Computed values

crystal	symmetry	system	theory	remark	result
wurtzite GaN	P63mc	Os on Ga's site, charge +3, spin 1, about C3v symmetry, nucleus: Ga with 4 N at 1.94 to 1.96 Å, 4.55 Å from the atom with the most spin, mean of 3 alike	PBEsol on HSE06 geometries	-	spin density integrated over the atom's Voronoi cell 0.001 electrons
hydroxyl-terminated monoclinic-phase ZrO2(001) carrying 7.5 bridging OH groups per nm², after 0.9 OH groups per nm² were each replaced by one Br	-	reaction OH(surface) + 1/2 Br2(g) → Br(surface) + 1/2 O2(g) + 1/2 H2(g), 1.07 nm² slab cell	r²SCAN+rVV10	not checked against measurements	mean differential reaction energy over the range from zero to this coverage 1.98 eV
bare Ru(0001)	-	band of the skeletal bend at O bonded to Al, C and Ru (mixed with the skeletal bend at Al bonded to C, O and three Ru; rock of CH3 bonded to C; the lower in wavenumber of 2 such; one mode per cell) at the reacting site after the step AlMe2(OiPr) → AlMe(OiPr)* + Me*, 1.0 nm² cell	r²SCAN+rVV10	such values missed their lab check in r2SCAN+rVV10; the product may have lower forms	harmonic wavenumber 427 1/cm; ω_harm (D in place of H) 386 1/cm
amorphous Ga-Zn oxide (Ga:Zn = 1:2)	-	Zn atom (bonded to 4 O at 1.94 to 2.02 Å), defect-free, quenched sample 6	DFT (r2SCAN)	such values missed their lab check; a learned potential made the glass	QCC C_Q for Zn-67 28.6 MHz; asymmetry η_Q of the quadrupole coupling tensor 0.44
amorphous oxide with a metal composition of In:Ga:Zn = 3:2:1	-	O atom (bonded to 2 In and 1 Ga; 3.23 Å from the defect) at an O vacancy (charge +2; the missing O was bonded to 1 In, 1 Ga and 2 Zn; nearest metals In at 2.2 Å, Zn at 2.3 Å, Ga at 2.5 Å, Zn at 2.6 Å and In at 3.6 Å)	HSE06 on r²SCAN geometries	such values missed their lab check; a learned potential made the glass; includes a lasting rearrangement of the glass	¹⁷O QCC (C_Q) 4.49 MHz
cubic Sc2O3	-	pair made of a Sc vacancy and Al substituting for Sc, charge 0, C1 symmetry, atom: the defect's O, with 1 O and 2 Sc as neighbours	DFT (r2SCAN)	-	maximum eigenvalue of the atom's 3×3 on-site Hessian block (all other atoms frozen) 40.1 eV/Å²; second-largest eigenvalue of the single-atom Hessian (all other atoms frozen) 4.43 eV/Å²; lowest eigenvalue of the single-atom Hessian (all other atoms frozen) 3.75 eV/Å²
Ga_Sn–V_S complex in free-standing monolayer 1T-SnS2	-	-	r²SCAN+rVV10	not checked against measurements	formation energy when neutral (from solid Ga, α-Sn and α-S) 1.50 eV
zinc blende GaP	-	pair made of a H interstitial and O substituting for P, charge +1, spin 1/2, about Cs symmetry, nucleus: Ga with 4 P at 2.35 to 2.36 Å, 3.73 Å from the atom with the most spin, mean of 2 alike	DD-PBE0 on HSE06 geometries	this charge is never the stable one; the isotropic part lacks core polarization	A_iso(⁶⁹Ga) 70.9 MHz; anisotropic part (A∥ − a_iso)/2 of the ⁶⁹Ga hyperfine interaction 4.92 MHz